Simulation summary

Task: estimate the DFT-PBEsol result for interstitial N in a stack of monoclinic HfO2(010) between Mo(110) electrodes with 5.6 more O per nm² (1.2 Å from the electrode's outer plane at interface 1, 9.4×10¹³ per cm²) (remark: one site in one model; includes another atom's leaving its site).
Answer: electron transfer to the electrode from the defect (QTAIM/Bader), number of electrons -1.21 and Bader effective charge of the N atom (negative = electrons gained) -1.41 e

Task: estimate the hybrid DFT (HSE06) result for Gd on Si's site in alpha-Si3N4 in P31c (on the 6c site with 4 N neighbours at a mean 1.74 Å).
Answer: nearest-neighbour distance d_NN of Gd (neighbour: N), charge +1 2.22 Å, Δr(Gd) from the lattice site, q = +1 2.03 Å, nearest-neighbour distance d_NN of Gd (neighbour: N), charge -1 2.11 Å and Δr(Gd) from the lattice site, q = -1 0.20 Å

Task: estimate the B3LYP-D4/C-PCM result for the fifth transition state in the aqueous cleavage of the Y-O bond of Y(OH)2(H2O)-OY(OH)2(H2O) (a cluster model of Y2O3) by H3PO4 (3 further explicit waters, etchant at 1 mol/L, a path on which the metal first binds the new group; at this point: Y-O breaks).
Answer: internuclear distance of the scissile Y–O bond to the leaving group 3.168 Å and abs(ν_imag) 84 cm^-1

Task: estimate the HSE06 on r2SCAN geometries result for an O atom (bonded to 3 In; 3.53 Å from the defect) at interstitial H (charge +1; as a hydroxyl; nearest metals Ga at 2.4 Å, Zn at 2.6 Å, In at 2.7 Å, Ga at 2.8 Å and In at 2.9 Å) in amorphous In-Ga-Zn oxide (In:Ga:Zn = 2:2:1) (remark: such values missed their lab check; a learned potential made the glass).
Answer: ¹⁷O quadrupole coupling constant (C_Q) 4.69 MHz

Task: estimate the vdW-DF2 result for N2O adsorbed on bare Ta(110) (coverage 0.81 per nm², intact) (remark: at best metastable, as a reacted form is lower in r2SCAN+rVV10).
Answer: closest bonding distance of adsorbate N to surface Ta 2.11 Å

Q: What does RPBE//r2SCAN+rVV10 give for the etch step (*O)SiF3 + HCOOH(g) → *OH + SiF3(OCHO)(g) (HCOOH breaking the last Si-O back bond; once the site has reacted with 2 HF) on amorphous SiO2 with 4.1 OH per nm² (at the Si that starts bonded to F at 1.56, F at 1.57, F at 1.57 and O at 1.60 Å, whose 1.60 Å bond breaks, 1.45 nm² cell) (remark: r2SCAN+rVV10 missed its lab check on barriers; a better way to the gas may need less; a higher saddle may lie on the way; one patch of a glass that a learned potential made; one site of one small amorphous model; the saddle covers only a later part of the step; the surface is metastable, as it has a lower form)?
A: The effective barrier (largest energy rise from an earlier to a later state along the pathway, including desorption) is 0.86 eV.

Q: What does ωB97M-V without VV10//ωB97X-D3(BJ) give for gaseous BCl2(NCO) (name: dichloro(isocyanato)borane)?
A: The μ is 0.06 D.

Q: What does transition-state theory on ωB97M-V//PBE0-D3(BJ) give for the gas-phase reaction Mo(EtCp)(CO)2(NO) + NH3 → Mo(NH2)(CO)2(NO) + EtCpH (remark: not checked against measurements; the saddle lies below the separated products; the barrier from the reactants' complex may be much higher)?
A: The log10 of the pseudo-first-order rate coefficient (s⁻¹) at 200 °C under 100 Pa of the co-reactant is -17.8, the log10 of the pseudo-first-order rate coefficient (s⁻¹) at 300 °C under 100 Pa of the co-reactant is -14.3 and the log10 of the pseudo-first-order rate coefficient (s⁻¹) at 400 °C under 100 Pa of the co-reactant is -11.8.